Simulation summary

NbCl$_{5}$ adsorbed on hydroxylated monoclinic HfO$_{2}$($\bar{1}$11) with 2.3 × 10¹⁴ terminal and 2.3 × 10¹⁴ bridging OH per cm², non-dissociative adsorption, θ = 0.76 nm⁻² | r2SCAN+rVV10 (remark: a bond of the surface opens) | shortest bond from adsorbate Cl to surface Hf: 2.60 Å | shortest bond from adsorbate Nb to surface O: 1.86 Å | shortest hydrogen bond (O-H···Cl, from the surface's H to the acceptor): 2.19 Å | largest change in Nb-Cl bond length on adsorption: 0.254 Å